Calculations on the recoil ejection of SiHF2 from the surface of hydrogen-terminated silicon (111) surface (one H per topmost atom) after uptake of 1.7 HF per square nanometer (outward momentum normal to the surface imparted to the entire SiHF2 moiety, attached via 1 Si–Si bond with its Si lying 0.65 Å beneath the topmost atom, 1.15 nm² simulation cell, 0 K) with r2SCAN (remark: this method missed its lab check on differences between elements' cohesive energies) yield an E_removal (neutral SiHF2 to infinite separation, unrelaxed) of 2.98 eV.